Computed values

- bixbyite Y2O3, arsenic at an interstitial site (As_i): DD-RSH-CAM (remark: a lower state may be missing; an unsure finite-size correction; the host's gap may be too wide; this method missed its lab check) charge-state transition level (5+/3+) referenced to the VBM 2.34 eV, charge-state transition level (5+/3+) under the CBM 4.75 eV
- amorphous In-Ga-Zn-O (In:Ga:Zn = 1:3:2), In atom (bonded to 5 O; 2.69 Å from the defect) at interstitial H (charge +1; as a hydroxyl; nearest metals Ga at 2.4 Å, In at 2.7 Å, In at 2.7 Å, Ga at 3.0 Å and Zn at 3.3 Å): LAK on r2SCAN geometries (remark: such values missed their lab check, which had only other elements; a learned potential made the glass) nuclear quadrupole interaction constant C_Q(¹¹⁵In) 156 MHz
- α-cristobalite SiO2(101) with 4.9 single silanols per nm², O atom (in Cl3HfMgO; bonded to Hf and Mg) of the adsorbed product of the step Mg-O-H* + HfCl4 → Mg-O-HfCl3* + HCl (earlier: MgCp2 binds at O-H and loses Cp as CpH, then H2O replaces the grafted group's Cp with OH, releasing CpH), coverage 0.61 per nm²: PBEsol ΔSCF on r2SCAN+rVV10 geometries (remark: its lab check passed, but had no case like this; the product may have lower forms) binding energy Eb of the oxygen 1s level with respect to the vacuum level of the surface without adsorbates (calibrated to one measured line) 536.06 eV, O 1s core-level shift with respect to the substrate line -1.89 eV
- dissociative electron capture by Pt(CO)2(PF3) in the gas phase giving Pt(CO)2 + PF3⁻: B2GP-PLYP-D3(BJ)//ωB97X-D3(BJ) (remark: not checked against measurements) minimum energy thermochemically required for the reaction at 0 K 1.43 eV
- reaction MoOCl4(g) + 6 Si2Cl6(g) + H2(g) → MoSi2(s) + 10 SiCl4(g) + H2O(g): optB88-vdW//rev-vdW-DF2 (remark: this method missed its lab check, putting depositions too far uphill) electronic reaction energy ΔEr -3.32 eV, Gibbs free energy change at 200 °C for gaseous reactants and products each at 1 bar -4.73 eV, Gibbs free energy change at 300 °C for gaseous reactants and products each at 1 bar -5.01 eV, Gibbs free energy change at 400 °C for gaseous reactants and products each at 1 bar -5.27 eV
- H interstitial in amorphous In-Ga-Zn-O (In:Ga:Zn = 5:1:3), site mean: HISS + transition-state theory with r2SCAN prefactors (remark: a learned potential made the glass; not checked against measurements) log10 proton-transfer rate constant (s⁻¹) at 100 °C, O–H···O → O···H–O, lowest-barrier hop, q = +1 3.2, log10 proton-transfer rate constant (s⁻¹) at 250 °C, O–H···O → O···H–O, lowest-barrier hop, q = +1 6.3, log10 proton-transfer rate constant (s⁻¹) at 400 °C, O–H···O → O···H–O, lowest-barrier hop, q = +1 7.7
- BN in F-43m, 90° Shockley partial dislocation, dislocation with b = 1/6⟨112⟩ lying along ⟨110⟩ in the (111) slip plane, lowest-lying core structure located, periodic dipole model, 12 Å between cores: r²SCAN (remark: not checked against measurements) Kb²/4π 0.493 eV/Å, ΔV/L, averaged over the B and N cores 1.4 Å³/Å
- the aqueous cleavage of the Si-F bond of Si(OSiH3)(OH)2-F (a cluster model of fluorinated SiO2) by OH⁻, 3 further explicit waters, etchant at 1 mol/L, an alternative to the lowest path found, associative path: r2SCAN-D4/SMD//B3LYP-D4 (remark: this method missed its lab check) Gibbs energy of activation at 25 °C taken as the largest increase from the reactants or any preceding minimum 56.5 kJ mol⁻¹
- 3C-SiC (F-43m) with As on 3.7% of the Si sites (1.8×10²¹ cm⁻³), periodic array of neutral dopants, at the undoped r2SCAN lattice, no spin-orbit coupling: LAK on r2SCAN geometries (remark: not checked against measurements) zone-folding-corrected Fermi velocity ratio vF(doped)/vF(undoped band) 0.99, Fermi-surface spectral weight of the unfolded band 99 %, relative As weight in the band's Fermi-surface states 5.1 %, band weight on replaced host atom (undoped, at FS) 2.6 %
- O atom transfer from adsorbed cyclo[C(CH2CH3)CHCH(O)CHCH] to the Ru(10-11) surface to leave adsorbed EtCp: harmonic transition-state theory on RPBE//rev-vdW-DF2 200 °C forward rate constant, log10(k/s⁻¹) 10.7, 300 °C forward rate constant, log10(k/s⁻¹) 11.2, 400 °C forward rate constant, log10(k/s⁻¹) 11.6, log10 of the backward rate constant in site⁻¹ s⁻¹ at 300 °C and unit coverages 0.4
- a-HfO2 with an OH site density of 6.7 sites/nm², reaction O-H* + Hf(NMe2)4 → O-Hf(NMe2)3* + HNMe2 (Hf(NMe2)4 = tetrakis(dimethylamido)hafnium) at a full inhibitor layer of methanesulfonic acid (bound by MeSO3H + OH* → CH3SO3* + H2O; 4.2 per nm²), less one molecule per cell,, supercell area 1.19 nm², p_gas = 10 Pa: transition-state theory on optB88-vdW//r2SCAN+rVV10 (remark: not checked against measurements; an unconfirmed saddle; one patch of a glass that a learned potential made; the reference layer relaxed to a lower form; with estimated vibrations) Arrhenius Ea of the reaction from the adsorbed state at 250 °C 0.42 eV, log k (base 10, k in s⁻¹) for the surface reaction from the adsorbed state at 250 °C 3.9, log10 γ (γ = reaction probability per collision) at 250 °C -5.7
- gaseous C6F12O, name: perfluoro(2-methyl-3-pentanone): binary-encounter-Bethe (BEB) theory on Hartree-Fock orbitals with an ωB97M-V threshold maximum total ionisation cross section by electron impact 19.2 Å²